Calculated properties

Within GGA-PBEsol, Ti$_{2}$Al$_{3}$ (space group Fmmm) is found to have an average DOS within approximately ±0.4 eV of the Fermi level of 0.722 states/eV per atom.

Within HISS, BaNi$_{2}$Cu$_{3}$ (space group Cmcm) is found to have an average DOS within approximately ±0.4 eV of the Fermi level of 0.354 states/eV per atom.

Ti$_{5}$GaSi$_{2}$ (space group I4/mcm) was studied in HSEsol, where its average DOS within approximately ±0.4 eV of the Fermi level equals 0.793 states/eV per atom.

Within GGA-PBEsol, an Ir substitutional on Pt (Ir$_\text{Pt}$) in Hf$_{6}$PtSn (space group Pm$\bar{3}$) (sublattice concentration 1/4) is found to have an average DOS within approximately ±0.4 eV of the Fermi level of 0.981 states/eV per atom.

Within GGA-PBEsol, a neutral Al vacancy in Zr5AlC2 (space group P-6m2) (32-atom cell) is found to have an average DOS within approximately ±0.4 eV of the Fermi level of 0.658 states/eV per atom.

Within BLYP, a Cu substitutional on Ni (Cu$_\text{Ni}$) in NiP$_{2}$ (space group Pnnm) (sublattice concentration 1/8) is found to have an average DOS within approximately ±0.4 eV of the Fermi level of 0.295 states/eV per atom.

Within GGA-PBEsol, a neutral Sc-on-Pd antisite (Sc$_\text{Pd}$) in Sc$_{4}$PdNi$_{2}$Ag (space group R$\bar{3}$m) (supercell size: 32 atoms) is found to have an average DOS within approximately ±0.4 eV of the Fermi level of 0.853 states/eV per atom.

Ti$_{3}$In (space group P4/mmm) was studied in DFT-LDA, where its average DOS within approximately ±0.4 eV of the Fermi level equals 1.522 states/eV per atom.

Within MS0, Ca substituting for Mg in MgIrNiGa (space group F-43m) (25% Ca) is found to have an average DOS within approximately ±0.4 eV of the Fermi level of 0.408 states/eV per atom.

Within r²SCAN, a neutral Ag-on-Al antisite (site 1 of 2) in Sc4AgAl3 (space group Pmmm) (32-atom cell) is found to have an average DOS within approximately ±0.4 eV of the Fermi level of 0.664 states/eV per atom.

Within rVV10, Nb substituting for Ti in HfTi2B4 (space group Immm) (1 in 10) is found to have an average DOS within approximately ±0.4 eV of the Fermi level of 0.334 states/eV per atom.

A P substitutional on Se (P$_\text{Se}$) (site 1 of 4) in SnPt$_{3}$Se$_{8}$ (space group P$\bar{3}$m1) (sublattice concentration 1/32) was studied in optB88-vdW, where its average DOS within approximately ±0.4 eV of the Fermi level equals 0.171 states/eV per atom.

Within HSEsol, Pd substituting for Ti in A15 Ti3Ir (space group Pm-3n) (1 in 24) is found to have an average DOS within approximately ±0.4 eV of the Fermi level of 0.793 states/eV per atom.

Within MS-PBEl, a neutral Cu-on-Sn antisite (Cu$_\text{Sn}$) in PdCuSn (space group I4/mmm) (supercell size: 30 atoms) is found to have an average DOS within approximately ±0.4 eV of the Fermi level of 0.405 states/eV per atom.

Within WC, a P substitutional on Se (P$_\text{Se}$) (4-fold site) in Bi$_{5}$Se$_{8}$ (space group F$\bar{4}$3m) (12.5% P substitution) is found to have an average DOS within approximately ±0.4 eV of the Fermi level of 0.500 states/eV per atom.

Within DFT-LDA, a neutral Sn-site vacancy (V$_\text{Sn}$) (10-fold site) in AgSn$_{5}$ (space group Fmmm) (supercell size: 24 atoms) is found to have an average DOS within approximately ±0.4 eV of the Fermi level of 0.473 states/eV per atom.